First-principles data

Formula & Symmetry & Case & Theory & Result \\
\hline
LaAuBi2 & P4/nmm & - & HSE06 & calculated band gap E$_g$ 0.0 eV \\
LiTmF$_4$ & P4/nbm & - & r²SCAN & cell volume per atom 11 Å³/atom \\
InSnCl$_3$ & P6$_3$mc & - & HSE06 & calculated band gap E$_g$ 3.5 eV \\
ThSb & Fm-3m & (100) slab & r²SCAN+rVV10 & E$_{surf}$ 0.8 J m⁻² \\